DFT results

formula	case	method	remark	NQCC C_Q for ¹⁷O [MHz]
amorphous In-Ga-O with In:Ga = 1:5	O atom (bonded to 2 In and 2 Ga; to 1 In and 2 Ga without the defect; 3.22 Å from the defect) at an O vacancy holding one H (charge -1; as H on metal; the missing O was bonded to 1 In and 2 Ga; nearest metals Ga at 1.8 Å, In at 2.1 Å, Ga at 2.1 Å, Ga at 3.4 Å and Ga at 3.6 Å)	HSE06 on r2SCAN geometries	such values missed their lab check; a learned potential made the glass; metals trap two of the electrons, and in HSE06 such forms are almost never as stable as charge +1	-3.83
amorphous In-Ga-Zn-O (In:Ga:Zn = 1:2:1)	O atom (bonded to 1 In and 2 Ga; 2.84 Å from the defect) at interstitial H (charge -1; as H on metal; nearest metals Ga at 1.6 Å, Zn at 2.2 Å, Zn at 2.6 Å, Ga at 3.1 Å and Ga at 3.2 Å)	HSE06 on r2SCAN geometries	such values missed their lab check; a learned potential made the glass; usually not the lowest form at this charge; includes a lasting rearrangement of the glass	5.34